Calculated properties

We ran HSE06 ΔSCF on r2SCAN+rVV10 geometries on a surface Zn atom (bonded to 3 O, and to O of the adsorbate; 1.6 Å below the adsorbate-free surface's top heavy atom) beside intact adsorbed iPrOH on clean surface of InGaZnO4 in the amorphous phase (θ = 0.86 nm⁻²) (remark: its lab check passed, but had no case like this; one small patch, and a learned potential made the glass; its calibration, in a metal, may not carry over) and found that its core-level Zn 2p3/2 binding energy (from the vacuum level of the adsorbate-free surface, calibrated to one measured line) is 1027.60 eV.

We ran r²SCAN on α-titanium (remark: not checked against measurements; the lattice has imaginary phonons at 295 K in one or more functionals) and found that its product ρλ of resistivity and mean free path (constant mean free path, along a) is 12.9 ×10⁻¹⁶ Ω m², its product ρλ of resistivity and mean free path (constant mean free path, along c) is 10.3 ×10⁻¹⁶ Ω m² and its product ρλ of resistivity and mean free path (constant mean free path, averaged over directions) is 11.9 ×10⁻¹⁶ Ω m².

When the reaction La(acac)* + Cl* + Hacac(g) → La(acac)2* + HCl(g) at a top La atom (originally bonded to 8 Cl) on (10-10) LaCl3 (surface unit cell of 1.96 nm²) is calculated with ωB97M-V//r2SCAN+rVV10 (remark: not checked against measurements), the reaction energy of the ligand's uptake is -0.35 eV.

When the reaction Al(MeCp)* → Al* + (MeCp)* on Al/Sc-terminated Al3Sc(111) is calculated with optB88-vdW//rev-vdW-DF2 (remark: this method puts whole depositions too far uphill), the reaction energy (each species adsorbed separately) is -0.49 eV.